{"compound": "monoclinic ZrO2", "space_group": "P21/c", "system": "Cl on O's site next to interstitial O, charge -2, spin 1/2, on the O site with 3 Zr at a mean 2.09 Å, about C1 symmetry, nucleus: Zr with 7 O at 2.05 to 2.28 Å, 5.63 Å from the atom with the most spin", "method": "r²SCAN on HSE06 geometries", "net spin on the atom (in its Voronoi cell) [electrons]": 0.006}
{"compound": "amorphous GeSe with one added Ni atom", "system": "q = -1 e, Fermi level in mid-gap, arithmetic mean over the global-minimum sites of the cells", "method": "r²SCAN+rVV10 on r²SCAN geometries", "remark": "not checked against measurements; a learned potential made the glass", "solution energy (against bulk Ni) [eV]": -0.09, "solution energy (against a free Ni atom) [eV]": -4.94}
{"compound": "wurtzite ZnO", "space_group": "P63mc", "system": "Ru on Zn's site, net spin 0 μB at charge +2 and 1 μB at charge +1, in a metastable form at charge +1", "method": "HSE06 + one-dimensional multiphonon theory", "remark": "a lower electronic state was found; such values missed their lab check badly, and real capture can be far faster", "direct multiphonon capture cross-section at 300 K (hole capture at charge +1) [cm²]": 1.3e-19, "direct multiphonon capture cross-section at 150 K (hole capture at charge +1) [cm²]": 5.5e-21, "direct multiphonon capture cross-section at 450 K (hole capture at charge +1) [cm²]": 7.6e-19, "direct multiphonon capture coefficient at 300 K (hole capture at charge +1) [cm³/s]": 1.2e-12, "activation energy of the capture cross-section near 300 K (hole capture at charge +1) [eV]": 0.12}
{"compound": "the gas-phase ligand exchange MoO2(acac)2 + Zn(C2H5)2 → MoO2(C2H5)(acac) + Zn(C2H5)(acac)", "system": "acac: acetylacetonate", "method": "ωB97M-V//ωB97X-D3(BJ)", "remark": "not checked against measurements", "reaction enthalpy at 298 K [kJ/mol]": -28.5, "Gibbs energy of reaction at 100 °C and 1 bar [kJ/mol]": -34.9, "Gibbs energy of reaction at 200 °C and 1 bar [kJ/mol]": -36.8, "Gibbs energy of reaction at 300 °C and 1 bar [kJ/mol]": -38.7, "Gibbs energy of reaction at 400 °C and 1 bar [kJ/mol]": -40.6}
{"compound": "alpha-quartz SiO2", "space_group": "P3221, no. 154", "system": "Ga replacing Si next to P replacing Si, charge-state-specific ground-state geometry", "method": "DD-r²SCAN", "remark": "not checked against measurements", "transition level above valence band (+1/0) [eV]": 2.22, "pressure coefficient of the transition level's height above the valence band (+1/0) [meV/GPa]": 13, "pressure coefficient of the transition level's depth below the conduction band (+1/0) [meV/GPa]": 116}
{"compound": "breakdown of CHCHO already adsorbed on rhodium (100) into HCO* and CH*", "method": "harmonic transition-state theory on r²SCAN+rVV10//rev-vdW-DF2", "remark": "the same calculation in rev-vdW-DF2 missed its lab check on barriers", "log10 of the forward rate constant in s⁻¹ (200 °C)": 1.6, "log10 of the forward rate constant in s⁻¹ (300 °C)": 3.7, "log10 of the forward rate constant in s⁻¹ (400 °C)": 5.2, "log10 of the backward rate constant in s⁻¹ (300 °C, per site at unit coverages)": -3.9}
{"compound": "w-AlN", "system": "B replacing Al next to S replacing N, in the q = +1 charge state", "method": "r2SCAN", "remark": "such values missed their lab check", "initial-state N 1s binding-energy shift from the perfect crystal (one atom 2.1 Å from the defect's centre, the lower in value of 2 sorts there) [eV]": 0.94, "initial-state N 1s binding-energy shift from the perfect crystal (mean over 2 atoms 2.1 Å from the defect's centre, the higher in value of 2 sorts there) [eV]": 1.02, "initial-state N 1s binding-energy shift from the perfect crystal (one atom 3.0 Å from the defect's centre) [eV]": 0.31}
{"compound": "HfO2(-111) (monoclinic, hydroxylated, 2.3 terminal OH nm⁻² + 2.3 bridging OH nm⁻²)", "system": "Hf atom (in C16H41HfN4; bonded to 4 N, and to O of the surface) of reacted Hf(NEt2)4 (turned into C16H41HfN4 (with H from the slab, on O)), θ = 0.57 nm⁻²", "method": "PBEsol ΔSCF on r²SCAN+rVV10 geometries", "remark": "not checked against measurements; other products may be lower; less sure for a transition metal in a compound", "core-level Hf 4f7/2 binding-energy shift (relative to Hf bonded to 4 N in gaseous Hf(NEt2)4) [eV]": -0.01}
{"compound": "amorphous AlN with one added Co atom", "system": "mean over the most stable site of each cell", "method": "PBEsol on r²SCAN geometries", "remark": "not checked against measurements; a learned potential made the glass; this method may prefer other sites", "transition level above valence band (0/-1) [eV]": 2.09}
{"compound": "cubic diamond (C)", "system": "substitutional Ge dopant next to a C self-interstitial, charge -1, spin 1/2, about Cs symmetry, nucleus: C with 3 C at 1.40 to 1.44 Å and 1 Ge at 1.81 Å, 1.4 Å from the atom with the most spin", "method": "HSE06", "isotropic ¹³C hyperfine coupling a [MHz]": -27.9, "axial ¹³C hyperfine coupling b (A∥ = a + 2b) [MHz]": -1.41, "net spin on the atom (in its Voronoi cell) [electrons]": -0.001, "net s spin on the atom (in its PAW sphere) [electrons]": -0.004, "net p spin on the atom (in its PAW sphere) [electrons]": -0.018}
{"compound": "luzonite Ga0.75Al0.25As", "system": "vanadium replacing Al, ordered alloy", "method": "DD-RSH-CAM", "distance from the V atom to its nearest neighbour, As (charge 0) [Å]": 2.49, "displacement of the V atom from the lattice site (charge 0) [Å]": 0.01, "distance from the V atom to its nearest neighbour, As (charge -1) [Å]": 2.52, "displacement of the V atom from the lattice site (charge -1) [Å]": 0.16}
{"compound": "SiH2I* on Si-terminated Mo3Si(110) precovered by PF3* at 3.7 nm⁻²", "system": "1.35 nm² surface supercell", "method": "rev-vdW-DF2", "net Bader charge on the adsorbate [e]": -0.21, "work function change on adsorption [eV]": -0.01, "highest harmonic wavenumber of the adsorbate [cm-1]": 2145}
{"compound": "t-Hf0.5Zr0.5O2:Ba (P42/nmc) with 6.25% Ba on the cation sublattice and 3.12% charge-compensating V_O on the O sublattice", "system": "on a (001) polar-phase template at -2% epitaxial strain, in its own energetically favored orientation, one Hf15Zr15Ba2O62 quasirandom configuration", "method": "HSE06 on r²SCAN+rVV10 geometries", "remark": "the same calculation in r2SCAN+rVV10 missed its lab check; the tetragonal cell is distorted, and is tetragonal only on average", "energy relative to the polar Pca21 film [meV per formula unit]": -6.0}
{"compound": "cubic NiSi2", "space_group": "Fm-3m, no. 225", "system": "Au diffusing by the vacancy mechanism, substitutional on the Si site, paired with V_Si", "method": "optB86b-vdW on r²SCAN geometries", "remark": "the same calculation in r2SCAN missed its lab check", "activation energy of diffusion at a fixed vacancy concentration [eV]": 1.44}
{"compound": "CH3CCH* → CH3CC* + H* on η2-CuAl(001) (Al/Cu-terminated, axis convention b < c < a)", "method": "optB88-vdW//rev-vdW-DF2", "remark": "the same calculation in rev-vdW-DF2 missed its lab check", "activation barrier from the adsorbed reactant [eV]": 1.65, "energy of the transition state relative to the gas-phase reactant [eV]": -0.42}
{"compound": "a-InGaZnO (In:Ga:Zn = 2:3:1)", "system": "Zn atom (bonded to 4 O; 3.45 Å from the defect) at an O vacancy (charge 0; the missing O was bonded to 2 Ga and 1 Zn; nearest metals Ga at 1.6 Å, Ga at 1.7 Å, Zn at 2.7 Å, Ga at 3.4 Å and Zn at 3.5 Å)", "method": "r2SCAN", "remark": "not checked against measurements; a learned potential made the glass; with the core hole its sign may differ", "initial-state Zn 1s binding-energy shift (relative to its element's mean in the defect-free film) [eV]": 0.09, "initial-state Zn 1s binding-energy shift (relative to the same atom without the defect) [eV]": 0.02}
{"compound": "4H-SiC", "system": "Si on the C site next to Ti replacing Si, 4H polytype, charge +3, spin 1/2, on the quasi-cubic site of C and the quasi-cubic site of Si, about Cs symmetry, nucleus: Si with 4 C at 1.85 to 1.92 Å, 2.81 Å from the atom with the most spin, mean of 2 alike", "method": "r²SCAN on HSE06 geometries", "remark": "the ground state is unsure; the isotropic part lacks core polarization", "isotropic ²⁹Si hyperfine coupling a [MHz]": -10.6, "axial ²⁹Si hyperfine coupling b (A∥ = a + 2b) [MHz]": -0.35}
{"compound": "Si3H8* + Cl* → SiH3SiH2SiH2* + HCl* on Ni/Si-terminated NiSi(111) with 6.9 Cl·nm⁻² preadsorbed", "system": "1.16 nm² surface supercell", "method": "r²SCAN+rVV10//rev-vdW-DF2", "remark": "the same calculation in rev-vdW-DF2 missed its lab check on clean surfaces' barriers; the surface itself rearranges", "reverse activation barrier from the separately adsorbed products [eV]": 0.76}
{"compound": "outward hopping of P at the Si termination of TaSi2(10-12)", "system": "P_sub → P_ads at 1.0 atoms nm⁻², minimum-energy sites, subsurface site taken within the first 2.15 Å", "method": "BEEF-vdW on rescaled rev-vdW-DF2 geometries", "remark": "not checked against measurements; a host atom moved far off its site; metastable, as a structure with a displaced host atom lies over 1 eV lower", "overall barrier (without zero-point energy) [eV]": 0.29}
{"compound": "gaseous Bi2(Et)4 in the saturated vapor over solid Bi2(Et)4", "system": "molecular crystal, space group P21/c, 2 formula units per primitive cell", "method": "r²SCAN-D4//rev-vdW-DF2", "remark": "the same calculation in rev-vdW-DF2 missed its lab check on differences between like compounds; melting and decomposition are ignored; this method overstates metal-organics' vapor pressures, on average over tenfold", "mole fraction (at the temperature where the vapor pressure is 1 Torr)": 1}
{"compound": "amorphous GeS2 with one added Li atom", "system": "charge state q = +1, arithmetic mean over cells", "method": "r2SCAN", "remark": "a learned potential made the glass", "Bader charge of Li (at the transition state of migration) [e]": 0.92, "net spin moment (at the transition state of migration) [μB]": 0.0, "distance from Li to its nearest atom (at the transition state of migration) [Å]": 2.50, "strain energy of the glass (at the transition state of migration) [eV]": 0.06}
{"compound": "gaseous Ru(Me-amd)2(NH2)2(CO)", "system": "Me-amd: N,N'-dimethylacetamidinate", "method": "ωB97X-D3(BJ)", "remark": "a species has a lower, rearranged form", "dipole moment [D]": 1.62}
{"compound": "post-reactive complex for ReCl5 + Si2H6 → Re(SiH3)Cl4 + SiH3Cl (silylation, gas phase)", "system": "on the triplet surface", "method": "ωB97X-D3(BJ) (ωB97X-V for some structures)", "entropy at 298 K and 1 bar relative to the separated reactants [J/(mol K)]": -141.0}
{"compound": "Cl interstitial defect in amorphous InGaZnO4", "system": "at a site where it rests at charge -1 as a chloride ion, with Cl bonded to Zn at 2.63 Å, In at 2.69 Å, Zn at 2.81 Å, In at 2.96 Å, Fermi level at the conduction band minimum, against ½Cl2", "method": "r2SCAN", "remark": "a learned potential made the glass; not checked against measurements; one site in one model", "formation energy (charge -1) [eV]": -1.12}